{"compound": "α-AlF3(01-12) + 1 AlF3", "system": "reaction Al(N2H4)2* + 3 F* → AlF3(N2H4)2(g) at the added Al atom (originally bonded to 5 F), surface unit cell of 1.92 nm²", "method": "ωB97M-V//r²SCAN+rVV10", "remark": "not checked against measurements; a state may be metastable", "desorption energy of the etch product [eV]": 4.48}
{"compound": "ZrF4 in amorphous form", "system": "reaction Zr(OCH3)4* → Zr vacancy + Zr(OCH3)4(g) at a top Zr atom (originally bonded to 6 F), surface unit cell of 1.39 nm²", "method": "HSE06-D3(BJ)//r²SCAN+rVV10", "remark": "not checked against measurements; a state may be metastable; one site of one small amorphous model", "desorption energy of the etch product [eV]": 3.34}
{"compound": "bare CoO(100) surface", "system": "reaction CoCl2(py)* + 2 H* (on O) → Co vacancy holding 2 H + CoCl2(py)(g) (py = pyridine) at a top Co atom (originally bonded to 5 O), surface unit cell of 1.42 nm²", "method": "RPBE//r²SCAN+rVV10", "remark": "not checked against measurements; a structure isn't fully relaxed", "desorption energy of the etch product [eV]": 0.72}
{"compound": "surface-fluorinated monoclinic ZrO2(-111) (F coverage: 18.0 atoms/nm²)", "system": "reaction Zr(CH3COO)2* + 2 F* → Zr vacancy + ZrF2(CH3COO)2(g) at a top Zr atom (originally bonded to 6 F; already out on the surface, 6.4 Å from its lattice site), reconstructed surface, 1.33 nm² cell", "method": "ωB97M-V//r²SCAN+rVV10", "remark": "not checked against measurements; the surface has many rebuilt forms, and lower ones may exist; the surface is metastable, as it has a lower form", "desorption energy of the etch product [eV]": 3.91}
{"compound": "MgF2(110)", "system": "reaction Mg(CH3CN)* + 2 F* → Mg vacancy + MgF2(CH3CN)(g) at a top Mg atom (originally bonded to 5 F), surface unit cell of 1.58 nm²", "method": "r²SCAN+rVV10", "remark": "not checked against measurements", "desorption energy of the etch product [eV]": 6.38}
{"compound": "fluorinated α-Al2O3(0001), with 10.2 F per nm²", "system": "reaction Al(OiPr)* + 2 F* → Al vacancy + AlF2(OiPr)(g) at a top Al atom (originally bonded to 3 F and 3 O), in a rebuilt form of the surface, 1.37 nm² cell", "method": "ωB97M-V//r²SCAN+rVV10", "remark": "not checked against measurements; the surface has many rebuilt forms, and lower ones may exist", "desorption energy of the etch product [eV]": 5.84}
{"compound": "SnF4(001)", "system": "reaction SnH2* + 2 F* → Sn vacancy + SnH2F2(g) at a top Sn atom (originally bonded to 6 F), surface unit cell of 1.65 nm²", "method": "HSE06-D3(BJ)//r²SCAN+rVV10", "remark": "not checked against measurements; a state may be metastable", "desorption energy of the etch product [eV]": 4.07}
{"compound": "HfF4(100)", "system": "reaction Hf(NH2)4* → Hf vacancy + Hf(NH2)4(g) at a top Hf atom (originally bonded to 6 F), 1.52 nm² cell", "method": "RPBE//r²SCAN+rVV10", "remark": "not checked against measurements", "desorption energy of the etch product [eV]": 1.51}
{"compound": "bare NiO(100)", "system": "reaction NiCl2(TMEDA)* + 2 H* (on O) → Ni vacancy holding 2 H + NiCl2(TMEDA)(g) (TMEDA = tetramethylethylenediamine) at a top Ni atom (originally bonded to 5 O), 1.38 nm² cell", "method": "rev-vdW-DF2//r²SCAN+rVV10", "remark": "not checked against measurements; its electronic state is in doubt", "desorption energy of the etch product [eV]": 2.16}
{"compound": "(111)-oriented bixbyite Y2O3 with a clean surface", "system": "reaction YCl3(CH3CN)* + 3 H* (on O) → Y vacancy holding 3 H + YCl3(CH3CN)(g) at a top Y atom (originally bonded to 5 O), surface unit cell of 1.94 nm²", "method": "ωB97M-V//r²SCAN+rVV10", "remark": "not checked against measurements; a state may be metastable", "desorption energy of the etch product [eV]": 6.91}
{"compound": "bare hexagonal La2O3(0001)", "system": "reaction LaCl3(py)* + 3 H* (on O) → La vacancy holding 3 H + LaCl3(py)(g) (py = pyridine) at a top La atom (originally bonded to 6 O), 1.20 nm² cell", "method": "r²SCAN+rVV10", "remark": "not checked against measurements; a state may be metastable", "desorption energy of the etch product [eV]": 4.53}
{"compound": "LaCl3(10-10)", "system": "reaction La(CH3COO)2* + Cl* → La vacancy + LaCl(CH3COO)2(g) at a top La atom (originally bonded to 8 Cl), surface unit cell of 1.96 nm²", "method": "RPBE//r²SCAN+rVV10", "remark": "not checked against measurements", "desorption energy of the etch product [eV]": 2.01}